Calculated properties

## aqueous cleavage of the Ti-N bond of Ti(OH)3-NHTi(OH)3 (a cluster model of the oxidised surface of a nitride of Ti) by acetic acid, 3 further explicit waters, etchant at 1 mol/L, a path on which the metal first binds the new group
LC-ωPBE-D3(BJ)/SMD//B3LYP-D4 results
remark: this method missed its lab check; no saddle was found, so a constrained structure stands in for it; includes the metal's uptake of water; the metal may hold too few waters; forms with a further bridge, which can be much lower, were left out
ΔG_TS2 relative to the free reactants (Ti-N breaking, T = 25 °C): -23.9 kJ mol⁻¹

## product complex (PC) of the gas-phase protolysis reaction Co(CH₂CHCH₂)(CO)₃ + HN(CH₃)₂ → Co(N(CH₃)₂)(CO)₃ + CH₃CHCH₂, singlet
PW6B95-D3(BJ)//ωB97X-D3(BJ) (ωB97X-V for some structures) results
remark: not checked against measurements
enthalpy change from the free reactants at 298 K: 54.6 kJ mol⁻¹

## amorphous InZnO_x (In/Zn = 1/5), O atom (bonded to 1 In and 3 Zn; 3.06 Å from the defect) at an O vacancy (charge 0; the missing O was bonded to 1 In and 3 Zn; nearest metals Zn at 1.7 Å, Zn at 1.9 Å, Zn at 2.0 Å, In at 2.6 Å and Zn at 3.1 Å)
r2SCAN meta-GGA results
remark: such values missed their lab check; a learned potential made the glass; it may ionize in a larger cell
C_Q (e²qQ/h) of ¹⁷O: 1.76 MHz
η_Q: 0.78

## Ti2AlC (P63/mmc), Ni migration by the vacancy mechanism, on Al's site, paired with a vacancy of Al
RPBE on r²SCAN geometries results
remark: not checked against measurements; a lower path may be missing; activation energies built on it missed their lab check
in-plane migration barrier, (001) plane: 0.84 eV
highest transition-state energy among the impurity hops, referenced to the ground-state impurity–vacancy complex: 0.24 eV

## reaction Al(EtCp)Cl* → Al(EtCp)* + Cl* on Al-terminated NiAl(100)
r²SCAN+rVV10//rev-vdW-DF2 results
remark: the same calculation in rev-vdW-DF2 missed its lab check; an adsorbate's ring lies on the surface, and has nearly left its metal
activation barrier relative to the adsorbed reactant: 0.41 eV

## amorphous InZnO_x (In/Zn = 2/1), In atom (bonded to 6 O; 4.00 Å from the defect) at an O vacancy (charge +2; the missing O was bonded to 3 In and 1 Zn; nearest metals Zn at 2.0 Å, In at 2.4 Å, In at 2.5 Å, In at 2.6 Å and In at 3.3 Å)
r2SCAN meta-GGA results
remark: not checked against measurements; a learned potential made the glass; without the cell's charged background, about 0.2 eV higher per unit of positive charge; with the core hole its sign may differ
initial-state indium 1s core-electron binding energy minus its mean value in the film without defects: 0.04 eV
initial-state In 1s core-level binding energy shift relative to the same atom in the defect-free structure: 0.19 eV

## single Cs adatom on free-standing monolayer h-BN with a six-atom ring vacancy
HSE06+rVV10 on r²SCAN+rVV10 geometries results
remark: the same calculation in r2SCAN+rVV10 missed its lab check
binding energy at the most stable site, relative to the free atom (positive = bound): 3.19 eV
ΔE_TS for atom permeation, referenced to the gas-phase atom: -2.97 eV
energy of the lowest-energy site referenced to the adatom on the pristine sheet: -2.91 eV
energy of the penetration transition state referenced to the adatom on the pristine sheet: -2.69 eV

## interstitial O near the interface of SiO2 on 4H-SiC(11-20), 1.0 Å into the amorphous SiO2 from interface 2, bonded to 2 Si at charge +2, bonded to 2 Si at charge -2
HSE06 hybrid DFT results
remark: one site in one model
spin-only total magnetic moment of the supercell, charge state 0: 0.00 μ_B
distance from the O atom to its nearest bonded neighbor, C, in the 0 charge state: 1.428 Å
Q(O) from IAO analysis, charge state 0: -0.65 e

## InSb (F-43m) with Mg on 1.56% of the In sites (2.3×10²⁰ cm⁻³), periodic array of neutral dopants, at the undoped r2SCAN+rVV10 lattice, no spin-orbit coupling
LAK on r²SCAN geometries results
remark: not checked against measurements
cell volume times rms matrix element of the dopant potential between valence states separated by 0.42 Å⁻¹ and lying 0.18 eV from the band edge: 27 eV Å³

## Co(tmeda)Cl adsorbed on Co(0001), tmeda: tetramethylethylenediamine
RPBE//rev-vdW-DF2 results
remark: the same calculation in rev-vdW-DF2 missed its lab check; a pose with a barely broken bond is lower; some starts fell apart, so it may be short-lived
ΔE_f (vs. Co(s), CH₄(g), NH₃(g), HCl(g), H₂(g)): 6.97 eV

## the gas-phase protolysis Pt(MeCp)(CH3)Cl2 + HCl → Pt(MeCp)Cl3 + CH4
r²SCAN-D4//ωB97X-D3(BJ) results
remark: the same calculation in ωB97M-V missed its lab check on activation energies
singlet TS enthalpy at 298 K with respect to the isolated reactants (step 2 of 2): 132.0 kJ mol⁻¹

## α-alumina, defect pair of an Y substitutional on Al and a Zn substitutional on Al, charge +1, spin 1, about C1 symmetry, nucleus: O with 4 Al at 1.88 to 2.04 Å, 2.45 Å from the atom with the most spin
HSE06 hybrid DFT results
¹⁷O hyperfine coupling (A_xx + A_yy + A_zz)/3: -11.1 MHz
uniaxial hyperfine constant b of the oxygen-17 nucleus (A∥ = a + 2b): -12.9 MHz
electric quadrupole interaction constant eQV_zz/h of O-17: -1.13 MHz
quadrupolar asymmetry parameter η_Q: 0.73
spin density integrated over the atom's Voronoi cell: 0.147 electrons
s-projected spin magnetization within the atom's PAW sphere: 0.004 electrons